{"formula": "orthorhombic TiPtSi", "sg": "Pnma, no. 62", "case": "(0 0 1) face, 7.3 Å thick film", "xc": "r2SCAN+SOC", "remark": "doubtful: it includes the strain energy of another functional's geometry", "surface formation energy [J m-2]": 2.39}
{"formula": "alpha-CdSO4", "sg": "Pmn21", "case": "(100) surface, 9.9 Å film", "xc": "PBE+D3", "surface formation energy [J m-2]": 0.63}
{"formula": "tetragonal silicon(IV) sulfide", "case": "(1 1 0) face, 11.4 Å thick film", "xc": "PET-OMat-S (machine-learned potential)", "surface formation energy [J m-2]": 0.56}
{"formula": "aluminium antimonide", "case": "(1 1 0) face, 8.7 Å thick film", "xc": "RPBE+D3", "remark": "doubtful: it includes the strain energy of another functional's geometry", "surface formation energy [J m-2]": 0.71}
{"formula": "Ta4SeS", "sg": "P4mm", "case": "(110) surface, 9.4 Å film", "xc": "PBEsol", "surface formation energy [J m-2]": 1.63}
{"formula": "orthorhombic ordered Ta₀.₅Nb₀.₅N", "sg": "Imm2, no. 44", "case": "(1 0 0) face, 7.3 Å thick film", "xc": "WC", "remark": "doubtful: it includes the strain energy of another functional's geometry", "surface formation energy [J m-2]": 3.46}
{"formula": "rutile hafnium(IV) oxide", "case": "(0 0 1) face, 4.8 Å thick film", "xc": "PBEsol", "surface formation energy [J m-2]": 2.44}
{"formula": "YSc2In2N5", "sg": "C2/m", "case": "(100) surface, 4.7 Å film", "xc": "PBE", "surface formation energy [J m-2]": 1.95}
{"formula": "trigonal MnFe₂", "sg": "P3̄m1, no. 164", "case": "(101̄0) face, 13.6 Å thick film", "xc": "MACE-MPA-0 (machine-learned potential)", "surface formation energy [J m-2]": 2.75}
{"formula": "Ni3S2", "sg": "R32", "case": "(0001) surface, 4.7 Å film", "xc": "r2SCAN", "remark": "doubtful: it includes the strain energy of another functional's geometry", "surface formation energy [J m-2]": 1.42}
{"formula": "BGaAlSb3", "sg": "P3m1", "case": "(11-20) surface, 8.3 Å film", "xc": "PBEsol", "surface formation energy [J m-2]": 0.50}
{"formula": "rhombohedral BeGeAs₂", "sg": "R3m, no. 160", "case": "(112̄0) face, 3.9 Å thick film", "xc": "PBEsol", "remark": "doubtful: it includes the strain energy of another functional's geometry", "surface formation energy [J m-2]": 0.74}
{"formula": "trigonal BaNa₂S₂", "sg": "P3̄m1, no. 164", "case": "(112̄0) face, 11.4 Å thick film", "xc": "PBE", "remark": "doubtful: it includes the strain energy of another functional's geometry", "surface formation energy [J m-2]": 0.52}
{"formula": "orthorhombic AgCu₂Sn", "sg": "Pmmn, no. 59", "case": "(1 0 0) face, 8.8 Å thick film", "xc": "PBEsol", "surface formation energy [J m-2]": 0.89}
{"formula": "trigonal NbAlMo", "sg": "P3m1, no. 156", "case": "(112̄0) face, 4.5 Å thick film", "xc": "PET-MAD-S 1.6 (machine-learned potential)", "surface formation energy [J m-2]": 2.30}
{"formula": "monoclinic CoPtGeSi", "sg": "P2₁, no. 4", "case": "(1 0 0) face, 9.6 Å thick film", "xc": "PBE", "surface formation energy [J m-2]": 0.68}
{"formula": "B2 cobalt monoaluminide", "sg": "Pm3̄m, no. 221", "case": "(1 1 0) face, 5.9 Å thick film", "xc": "LDA", "surface formation energy [J m-2]": 2.58}
{"formula": "trigonal AuAgSn₂", "sg": "P3̄m1, no. 164", "case": "(101̄0) face, 11.2 Å thick film", "xc": "PET-MAD-S 1.6 (machine-learned potential)", "surface formation energy [J m-2]": 0.70}
{"formula": "cadmium(II) telluride", "case": "(1 1 0) face, 9.4 Å thick film", "xc": "LDA", "surface formation energy [J m-2]": 0.33}
{"formula": "TaGe2Sb", "sg": "R3m", "case": "(11-20) surface, 5.5 Å film", "xc": "r2SCAN", "remark": "doubtful: it includes the strain energy of another functional's geometry", "surface formation energy [J m-2]": 0.75}
{"formula": "D0a NbNi₃", "case": "(1 0 0) face, 4.2 Å thick film", "xc": "PBEsol", "surface formation energy [J m-2]": 2.45}
{"formula": "TaNbAsP", "sg": "Imm2", "case": "(100) surface, 6.7 Å film", "xc": "PBEsol", "surface formation energy [J m-2]": 2.65}
{"formula": "rock-salt TiN", "sg": "Fm-3m", "case": "(110) surface, 8.9 Å film", "xc": "PBE", "remark": "doubtful: it includes the strain energy of another functional's geometry", "surface formation energy [J m-2]": 2.60}
{"formula": "orthorhombic IrPtGe₂", "sg": "Pmn2₁, no. 31", "case": "(1 0 0) face, 5.5 Å thick film", "xc": "SevenNet-0 (machine-learned potential)", "surface formation energy [J m-2]": 1.02}
{"formula": "monoclinic iridium ditelluride", "sg": "C2/m, no. 12", "case": "(0 1 0) face, 8.0 Å thick film", "xc": "RPBE", "remark": "doubtful: it includes the strain energy of another functional's geometry", "surface formation energy [J m-2]": 0.74}
{"formula": "rocksalt indium mononitride", "sg": "Fm3̄m, no. 225", "case": "(0 0 1) face, 16.3 Å thick film", "xc": "PBEsol", "surface formation energy [J m-2]": 0.93}
{"formula": "hexagonal AuAg₃", "sg": "P6₃/mmc, no. 194", "case": "(0001) face, 11.8 Å thick film", "xc": "PET-MAD-S 1.6 (machine-learned potential)", "surface formation energy [J m-2]": 0.90}
{"formula": "tetragonal La₄BiSb", "sg": "I4mm, no. 107", "case": "(1 0 0) face, 9.4 Å thick film", "xc": "PBE", "surface formation energy [J m-2]": 0.76}
{"formula": "orthorhombic platinum digermanide", "sg": "Pnnm, no. 58", "case": "(0 0 1) face, 7.3 Å thick film", "xc": "rev-vdW-DF2", "remark": "doubtful: it includes the strain energy of another functional's geometry", "surface formation energy [J m-2]": 1.22}
{"formula": "orthorhombic ordered WGe₀.₅Si₁.₅", "sg": "Amm2, no. 38", "case": "(0 1 0) face, 4.6 Å thick film", "xc": "PET-MAD-S 1.6 (machine-learned potential)", "surface formation energy [J m-2]": 2.09}
{"formula": "tetragonal FeCoPd", "sg": "I4mm, no. 107", "case": "(1 0 0) face, 5.8 Å thick film", "xc": "PBEsol", "remark": "doubtful: it includes the strain energy of another functional's geometry", "surface formation energy [J m-2]": 1.97}
{"formula": "tetragonal Ta₃Ga₂", "sg": "P4/mbm, no. 127", "case": "(1 0 0) face, 3.4 Å thick film", "xc": "PET-OMAD-S (machine-learned potential)", "surface formation energy [J m-2]": 2.74}